Computed values

## O in an interstitial site of the Σ3 (112)[1-10] symmetrical tilt boundary in CsCl-structured IrAl, most stable site, solute coverage of 1 atom per 0.88 nm²
DFT-r2SCAN results
nearest Al neighbor distance of the O solute: 1.78 Å
nearest Ir neighbor distance of the O solute: 2.11 Å
O solute charge from Bader analysis: -1.69 e
O solute Voronoi volume: 9.4 Å³

## interstitial O at the coincidence interface of NiAl(110) with two sheets of graphene, most stable site, one solute atom per 1.04 nm², matched at 9:20 surface cells, rotated by 30°, graphene strained by 0.8% and -1.2%
r2SCAN+rVV10 results
remark: an idealized interface, with no sites tried inside the graphene
nearest Al neighbor distance of the O solute: 1.80 Å
nearest Ni neighbor distance of the O solute: 1.95 Å
O solute charge from Bader analysis: -1.58 e
O solute Voronoi volume: 13.1 Å³

## interstitial O at the Σ9 (221)[1-10] STGB in RuAl (CsCl type), most stable site, solute coverage of 1 atom per 0.80 nm²
DFT-r2SCAN results
nearest Al neighbor distance of the O solute: 1.85 Å
nearest Ru neighbor distance of the O solute: 2.11 Å
O solute charge from Bader analysis: -1.44 e
atomic magnetic moment of the O solute, Hirshfeld partitioning: 0.00 Bohr magnetons
O solute Voronoi volume: 10.5 Å³